Simulation summary

Calculations on LaMgIn3 (space group I-4m2) with DFT-r2SCAN yield an E_f of -0.46 eV atom⁻¹.
With DFT-r2SCAN, we obtain for MgIrCu (space group Imma) a principal EFG component V_zz at the Mg site of -1.02 ×10²¹ V/m², an EFG asymmetry parameter η at the Mg site of 0.82, a Mg NQCC (absolute value) of 4.89 MHz, a highest zero-field quadrupole resonance frequency of the Mg nuclei of 1.33 MHz, a principal EFG component V_zz at the Cu site of -6.44 ×10²¹ V/m² and an EFG asymmetry parameter η at the Cu site of 0.21.
With DFT-r2SCAN, we obtain for SmTl3 (space group Pm-3m) a Sm 5d orbital occupancy per atom of 2.3, a normalized first moment of the occupied Sm 5d projected density of states about E_F of -2.02 eV, a Tl 6s orbital occupancy per atom of 1.4, a normalized first moment of the occupied Tl 6s projected density of states about E_F of -6.26 eV, a Tl 6p orbital occupancy per atom of 1.8 and a normalized first moment of the occupied Tl 6p projected density of states about E_F of -2.70 eV.
With r2SCAN+rVV10, we obtain for Cd(C4H3N2Cl)2(SCN)2 (space group P-1) an average QTAIM charge of Cd of 1.26 e, an average QTAIM charge of C of 0.60 e, an average QTAIM charge of N of -1.33 e, an average QTAIM charge of H of 0.13 e, an average QTAIM charge of S of 0.18 e and an average QTAIM charge of Cl of -0.21 e.
With DFT-r2SCAN, we obtain for YMgPt4 (space group F-43m) a CIE L* of 79, a CIELAB a* (+ red, − green) of -4, a b* (CIELAB color) of -3 and a C* (CIELAB color) of 5.
With DFT-r2SCAN, we obtain for MnFe2 (space group C2/m) a principal EFG component V_zz at the Mn site of -0.57 ×10²¹ V/m², an EFG asymmetry parameter η at the Mn site of 0.95, a Mn NQCC (absolute value) of 4.54 MHz and a highest zero-field quadrupole resonance frequency of the Mn nuclei of 1.21 MHz.
With DFT-r2SCAN, we obtain for ordered Ba0.5Ca0.5Au2 (space group P6/mmm) an average QTAIM charge of Ba of 1.39 e, an average QTAIM charge of Ca of 1.46 e and an average QTAIM charge of Au of -0.71 e.
Calculations on CaSe2O5 (space group Pbcn) with DFT-r2SCAN yield an average QTAIM charge of Ca of 1.66 e, an average QTAIM charge of Se of 2.08 e and an average QTAIM charge of O of -1.16 e.
With DFT-r2SCAN, we obtain for Ir-193 Mossbauer data on Ni4IrPt3 (space group C2/m) an Ir isomer shift relative to Ir metal of 0.17 mm/s.
Calculations on La2CrRh3As4 (space group P-4m2) with DFT-r2SCAN yield a Rh 4d orbital occupancy per atom of 8.3, a normalized first moment of the occupied Rh 4d projected density of states about E_F of -2.87 eV, an As 4s orbital occupancy per atom of 1.5, a normalized first moment of the occupied As 4s projected density of states about E_F of -11.76 eV, an As 4p orbital occupancy per atom of 3.5 and a normalized first moment of the occupied As 4p projected density of states about E_F of -4.03 eV.
With DFT-r2SCAN, we obtain for ScZr2AlN (space group P4/mmm) a N 2p orbital occupancy per atom of 4.1 and a normalized first moment of the occupied N 2p projected density of states about E_F of -5.04 eV.
With DFT-r2SCAN, we obtain for ScAgZn4 (space group F-43m) a C_abs/V of a small sphere in water (400–700 nm) of 16 μm²/μm³ and a C_abs/V of a small sphere in water (700–1350 nm) of 4.1 μm²/μm³.